Calculated properties

HSE06 on r2SCAN geometries gives Cd-doped InAs (F-43m, 6.6×10²⁰ cm⁻³, 3.7% of In sites substituted) (neutral dopant repeated periodically, cell clamped at the dopant-free r2SCAN+rVV10 lattice, SO coupling ignored) (remark: not checked against measurements) an EV − EF of 0.215 eV and a depth of the Fermi level below the CBM of 0.576 eV.

DD-r2SCAN gives substitutional C on the O site in β-gallium oxide (space group No. 12) (O site in a shell of 3 Ga, mean radius 1.91 Å, charge states +3 and +2 with net moments of 1 μB and 0 μB respectively, the +3 state being metastable) (remark: it has rearranged away from the named sites; one charge is never the lowest (negative U); the host also self-traps holes; such barriers missed their lab check, and real ones can be far lower) a hole capture barrier Eb (classical, CCD, initial charge state q = +2) of 0.24 eV and a Marcus hole-capture barrier, q = +2 of 0.14 eV.

binary-encounter-Bethe (BEB) theory on Hartree-Fock orbitals with an ωB97M-V threshold predicts that gaseous Si(NEt2) (name: (diethylamido)silicon) (remark: not checked against measurements) has an electron-impact total ionization cross section (TICS) at 50 eV of 16.0 Å², an electron-impact total ionization cross section (TICS) at 70 eV of 16.6 Å², an electron-impact total ionization cross section (TICS) at 100 eV of 15.9 Å², an electron-impact total ionization cross section (TICS) at 200 eV of 12.3 Å², an electron-impact total ionization cross section (TICS) at 500 eV of 7.09 Å² and an electron-impact total ionization cross section (TICS) at 1000 eV of 4.27 Å².

DD-RSH-CAM predicts that substitutional P on the Zr site in orthorhombic ordered Hf0.5Zr0.5O2 (space group No. 65) (remark: this method missed its lab check) has a most positive stable charge state of 1 e and a minimum stable charge state of -1 e.

DD-PBE0 on r2SCAN geometries gives an extra Al atom in amorphous AlN (charge +3, mean over cells) (remark: not checked against measurements; a learned potential made the glass; a lower path may be missing) an energy barrier to migrate 10 Å from the most stable site of 3.66 eV.

r2SCAN on r2SCAN+rVV10 geometries gives a surface Si atom (bonded to 3 Si, and to O of the adsorbate; 0.4 Å below the adsorbate-free surface's top heavy atom) beside intact adsorbed HCHO on bare Si(100) slab with p(2×2) dimer buckling (surface coverage 0.85 nm⁻²) a net Bader charge of the silicon atom in the ground state of 0.87 e and a net Bader charge of the core-ionized silicon atom, core-hole charge included of -0.25 e.

HSE06 on r2SCAN+rVV10 geometries predicts that B1-phase AlN with Dy occupying 33.3% of cation sites (σ = 0, single SQS configuration, Al32Dy16N48) (remark: this method missed its lab check; 4f levels left out) has a calculated band gap (counting any defect levels) of 2.7 eV.

r2SCAN+rVV10//rev-vdW-DF2 gives the reaction Ru(C6H6)(chd)(g) + 3 CH3OH(g) → Ru(s) + 2 cyclo[CH2CH2CH2CH2CHCH](g) + 3 HCHO(g) (chd: 1,3-cyclohexadiene) (remark: this method missed its lab check, putting depositions too far uphill) an electronic contribution to the reaction energy of 0.40 eV, a thermodynamic driving force as ΔG of reaction at 200 °C, each gas at 1 bar of -0.44 eV, a thermodynamic driving force as ΔG of reaction at 300 °C, each gas at 1 bar of -0.57 eV and a thermodynamic driving force as ΔG of reaction at 400 °C, each gas at 1 bar of -0.70 eV.

HISS predicts that Ir on Ge's site in diamond-cubic Ge (space group Fd-3m) (net spin 1 μB at charge 0 and 0 μB at charge -1) (remark: the spin is unsure; such values missed their lab check) has an Eem for electron capture at q = 0 (vertical, if radiative) of 0.24 eV, a vertical optical ionization energy, electron to the conduction band, initial charge state -1 of 0.63 eV, a photon energy of vertical emission on hole capture at charge -1, if radiative of 0.43 eV and a vertical optical transition energy for hole ionization at q = 0 of 0.83 eV.

HSE06 ΔSCF on r2SCAN geometries gives an In atom (neighbours O at 2.04, 2.13, 2.14, 2.18 and 2.30 Å; nearest metal Zn at 3.14 Å; 3.21 Å from the defect) at interstitial H (charge +1; as a hydroxyl; nearest metals Zn at 2.5 Å, Zn at 2.6 Å, Zn at 2.6 Å, In at 2.7 Å and In at 3.2 Å) in low-density amorphous InGaZnO4 (5.24 g/cm³) (remark: not checked against measurements; a learned potential made the glass; includes a lasting rearrangement of the glass; without the cell's charged background, about 0.2 eV higher per unit of positive charge) a XPS chemical shift ΔEb of the In 3d level relative to its mean in the defect-free film of -0.11 eV.

ωB97M-V//ωB97X-D3(BJ) gives gaseous Se(OMe) (name: methoxoselenium) (remark: not checked against measurements) an IE_v of 8.92 eV, an adiabatic ionization energy (AIE) of 8.74 eV, an EA (vertical) of 1.59 eV, an EA (adiabatic) of 1.81 eV and an anion vertical electron detachment energy (VEDE) of 1.94 eV.

r2SCAN-D4/SMD//B3LYP-D4 with 12 explicit outer waters predicts that the aqueous complexation reaction [Pd(H2O)4]2+ + C2H3N3 = [Pd(C2H3N3)(H2O)3]2+ + H2O (ligand, in any protonation state: 1,2,4-triazole) (remark: the same calculation in ωB97M-V/SMD missed its lab check; the method's mean absolute error on like measurements is 1.9 log units; a structure keeps a stray imaginary mode) has a log stability constant (log₁₀ K) at 25 °C of 9.7.

r2SCAN+rVV10 predicts that a short-circuited RuAl(110)/Hf0.5Zr0.5O2(001)/RuAl(110) capacitor with a ferroelectric Pca2_1 film (8 cation planes thick, ordered alloy, CsCl-type RuAl strained to fit the film, abrupt single-domain model, polarization counted from cubic fluorite, polarized from bottom to top, with one O vacancy in the outermost layer at the bottom interface, one per 79 Å², neutral cell, planes counted from the interface that the polarization points away from) (remark: not checked against measurements) has a local band energy relative to EF in cation plane 1, with the defect minus without of 0.03 eV, a local band energy relative to EF in cation plane 2, with the defect minus without of -0.07 eV, a local band energy relative to EF in cation plane 3, with the defect minus without of -0.06 eV, a local band energy relative to EF in cation plane 4, with the defect minus without of -0.05 eV, a local band energy relative to EF in cation plane 5, with the defect minus without of -0.04 eV and a local band energy relative to EF in cation plane 6, with the defect minus without of -0.03 eV.

PBEsol + Boltzmann transport with a constant relaxation time gives SrAu3Al2 (space group Pnma) (r2SCAN structure, axes b < c < a) (remark: the same calculation in r2SCAN missed its lab check on Hall coefficients for a constant mean free path; a component's sign depends on the scattering that is assumed) a normal Hall coefficient at 295 K (low field along a, negative for n-type conduction) of 0.826 ×10⁻¹⁰ m³/C, a low-field ordinary Hall constant at 295 K for a field applied along the b direction (positive if hole-like) of -6.80 ×10⁻¹⁰ m³/C, a low-field ordinary Hall coefficient RH at 295 K for B ∥ c of -3.96 ×10⁻¹⁰ m³/C and a directional mean of the ordinary Hall coefficient for ωcτ ≪ 1 at 295 K (RH < 0 for electrons) of -3.31 ×10⁻¹⁰ m³/C.

HSE06 on r2SCAN geometries predicts that a Zn atom (bonded to 4 O; 3.64 Å from the defect) at an O vacancy (charge +2; the missing O was bonded to 4 In; nearest metals In at 2.1 Å, In at 2.5 Å, In at 2.6 Å, In at 2.7 Å and Zn at 3.6 Å) in In-Ga-Zn oxide (amorphous, 2:1:1 metal atomic ratio) (remark: such values missed their lab check; a learned potential made the glass) has a nuclear quadrupole coupling constant C_Q of ⁶⁷Zn of 23.0 MHz.

r2SCAN+rVV10 on rescaled PBEsol geometries gives the (7 -1 1) surface of TiN (space group Fm-3m) (unreconstructed, vicinal to (100), lowest-energy edge termination in PBEsol at midway chemical potentials, whose least coordinated atom is N with 3 neighbours, with 0.5 more N atoms per period than the crystal and its terraces would have) (remark: not checked against measurements) a surface energy (chemical potentials midway between the pure elements' limits) of 2.2 J/m².

DFT-LDA gives polar o-Hf0.5Zr0.5O2 co-doped on the cation sublattice with Al (3.12%) and Ta (3.12%) (σ = 0, Hf15Zr15AlTaO64 SQS (one configuration), lowest path found for P reversal of 32 f.u., no constraint on the path) (remark: not checked against measurements) a transition-state energy for polarization switching, relative to the initial polar state of 35.7 meV per formula unit.

HSE06 on r2SCAN geometries predicts that an O atom (bonded to 3 In and 1 Zn; 2.74 Å from the defect) at interstitial H (charge -1; as H on metal; nearest metals In at 1.9 Å, Zn at 1.9 Å, Zn at 2.4 Å, In at 2.5 Å and Ga at 3.2 Å) in amorphous In-Ga-Zn oxide (In:Ga:Zn = 5:1:6) (remark: such values missed their lab check; a learned potential made the glass; usually not the lowest form at this charge) has a ¹⁷O C_Q of 2.61 MHz.

r2SCAN+rVV10 predicts that H2 adsorbed on amorphous HfO2 slab (OH density 6.7 nm⁻²) after MoOCl4 → MoOCl3(ads) + Cl(ads) (supercell area of 1.19 nm²) (remark: one patch of a glass that a learned potential made; the precursor's own reaction is doubtful; the reference surface relaxed to a lower form) has a minimum interatomic distance between H of the adsorbed molecule and O of the substrate surface of 2.88 Å and a Bader charge of the adsorbate of 0.00 e.

rev-vdW-DF2 gives cyclo[CH2CH2CH2CH2CH2] adsorbed on Al/Co-terminated CoAl(110) (remark: this method missed its lab check on binding energies) an adsorption Gibbs free energy ΔG_ads(T, p) at T = 200 °C and p = 10 Pa, harmonic approximation of 0.64 eV, an adsorption Gibbs free energy ΔG_ads(T, p) at T = 300 °C and p = 10 Pa, harmonic approximation of 0.89 eV and an adsorption Gibbs free energy ΔG_ads(T, p) at T = 400 °C and p = 10 Pa, harmonic approximation of 1.13 eV.

r²SCAN predicts that a C dangling bond (backed by three Si, a C adatom over a second-layer C) near the interface of nitrided SiO2 on the polar faces of 4H-SiC (0.5 Å into the amorphous SiO2 from interface 1, the Si face, (0001), of 4H-SiC against nitrided SiO2, total charge +1, reaction: C-H + H in a bond of the channel → bare C + H2) (remark: one path at one site in one model; the bonds that change differ from those named; an end point may not be fully relaxed; the same calculation in HSE06 missed its lab check) has an energy of the initial state relative to the neutral dangling bond alone, H2 in the gas and a hole at the valence edge of 4H-SiC of -1.90 eV.

r2SCAN+rVV10 predicts that a surface Ru atom (bonded to 6 Al and 4 Ru, and to Zr of the adsorbate; 0.2 Å below the adsorbate-free surface's top heavy atom) beside intact adsorbed ZrCl4 on bare RuAl(110) (coverage 1.00 per nm²) has a length of the shortest ruthenium–aluminum bond of 2.51 Å, a largest bond length d(Ru–Al) of 2.62 Å, a minimum Ru–Ru bond length of 2.81 Å, a longest Ru–Ru bond length of 2.95 Å and a surface–adsorbate Ru–Zr bond length of 2.31 Å.

RPBE//r2SCAN+rVV10 gives the ligand transfer F* + BCl3 → Cl* + BFCl2, which hands Cl to a top Si atom (originally bonded to 3 N and 1 F) on β-Si3N4(0001) with 6.0 F and 6.0 NH per nm² (1.50 nm² cell) (remark: r2SCAN+rVV10 missed its lab check on barriers) a reaction barrier with respect to the adsorbed reactant of 2.00 eV, a transition state energy with respect to the separated reactants of 2.22 eV, a reverse barrier from the adsorbed products of 1.80 eV and a highest overall barrier between any state and a later state, with the desorption step counted of 2.22 eV.

RPBE gives Mo 5-atom cluster on the bare (001) face of tetragonal W2N (β-Mo2N-type) (adsorption only, no surface reaction) (remark: the same calculation in r2SCAN+rVV10 missed its lab check; rests on an intact structure that is metastable against reacting with the surface; the surface is metastable, as it has a lower form) an energy of the heaped or upright form less the flat-lying form of -0.14 eV.

HSE06 on r2SCAN+rVV10 geometries gives Ga-doped polar orthorhombic Hf0.5Zr0.5O2 (Pca2₁) with Ga on 6.25% of cation sites and charge-compensating vacancies on 1.56% of O sites ((001) film, εxx = εyy = -1%, single SQS cell (Hf15Zr15Ga2O63), lowest unconstrained switching pathway found, 32 f.u. switched) a calculated band gap (at the transition state) of 5.1 eV.

PBEsol + Boltzmann transport with a constant mean free path gives NaPt3B (space group P6/mmm) (r2SCAN structure) (remark: the same calculation in r2SCAN missed its lab check; a component's sign depends on the scattering that is assumed) a normal Hall coefficient at 295 K (low field along a, negative for n-type conduction) of -1.59 ×10⁻¹⁰ m³/C, a low-field ordinary Hall coefficient RH at 295 K for B ∥ c of 1.54 ×10⁻¹⁰ m³/C and a directional mean of the ordinary Hall coefficient for ωcτ ≪ 1 at 295 K (RH < 0 for electrons) of -0.544 ×10⁻¹⁰ m³/C.

B2GP-PLYP-D3(BJ)//ωB97X-D3(BJ) gives the gas-phase dissociative electron attachment e⁻ + Al(EtCp)Me2 → Al(EtCp)Me⁻ (rearranged) + CH3 (remark: not checked against measurements) an Eth (thermochemical, 0 K) of 2.17 eV.

r2SCAN+rVV10//rev-vdW-DF2 predicts that SiI3N(CH3)2* dissociation into N(CH3)2* + SiI3* on the silicon-terminated (210) surface of TiSi (b < c < a setting) (remark: not checked against measurements; an adsorbate has partly split) has a ΔEr (each adsorbed species calculated separately) of -0.95 eV.

ωB97X-D3(BJ) gives gaseous HfCl(OMe)2 (name: chlorodimethoxohafnium) a Hf–Cl distance of 2.375 Å, a centre-to-ligand Hf–O distance of 1.909 Å, a θ(Cl–Hf–O) of 121 deg and an O–Hf–O angle of 119 deg.

rev-vdW-DF2 gives the reaction CH3CH2CH* → CH3CH2C* + H* on Si-terminated NiSi2(111) (remark: this method missed its lab check) an ETS − EIS, with the adsorbed reactant as initial state of 1.54 eV.

r²SCAN predicts that rhombohedral lanthanum aluminate (space group No. 167) has a phonon band maximum for the 160-site supercell without the non-analytical correction (NAC) of 767 cm-1.

ωB97X-D3(BJ) predicts that the transition state of the gas-phase oxidative addition IrCp(CO) + SiH4 → IrH(SiH3)Cp(CO) (triplet path) has an absolute value of the imaginary frequency of 187 cm-1, a Hirshfeld partial charge summed over the first reactant's atoms of 0.01 e and a net spin population on the first reactant fragment of 1.70.